Computed values

Within PBE+rVV10L, Ta2Ru3Al3 (space group Pmmm) (on the lattice of Ta2Ru3Co3) is found to have a DOS within ~0.2 eV of EF of 0.701 states/eV per atom.

GaAl2Sb3 (space group P3m1) (at 2 GPa) was studied in PBEsol, where its relative volume variation equals -3.401 %.

SiSe₂ (space group I4̄2d, #122) was studied in PBE (remark: doubtful), where its average electron effective mass equals 0.56 m0.

the La-Ni-In-Ga compound La₂Ni₈InGa (space group P6̄m2, #187) was studied in LDA (remark: doubtful: the average over energy may be far from the value at the Fermi level itself, and can even change the other way), where its DOS within ~0.4 eV of EF equals 0.663 states/eV per atom.

B2 TiAu (space group Pm-3m) was studied in SevenNet-0 (machine-learned potential), where its ΔHf equals -0.4 eV per atom.

A sheet of InSb3Te6 was studied in PBEsol, where its ΔHf equals -0.1 eV per atom.

Ga4AlNSb4 (space group Cm) was studied in PET-MAD-S 1.6 (machine-learned potential) (remark: without LO-TO splitting), where its highest Γ-point phonon frequency equals 570 cm^-1.

In experiments on ZnCl2 (I-42d), a = 5.398 Å (α). Within PBE, α-ZnCl₂ (remark: doubtful) is found to have a cell length a of 5.842 angstrom.

the Ni-Rh-Al compound Ni₃RhAl₄ (space group Im3̄m, #229) was studied in RPBE, where its DOS within ~0.2 eV of EF equals 0.554 states/eV per atom.

Within r2SCAN+rVV10, a sheet of WTe2 (-1.6% uniaxial strain in its plane, at right angles to a shortest lattice vector) is found to have a calculated VBM–CBM gap of 1.2 eV.

Within PBE, β-Ti (remark: doubtful: the cell is unstable against strain in DFT) is found to have a C11 of 94.60 GPa, a C12 of 114.3 GPa and a C44 of 40.91 GPa.

Within HSE06, the strontium aluminum titanium oxide SrAl₂TiO₆ (space group I4̄2m, #121) is found to have a calculated direct band gap of 3.117 eV.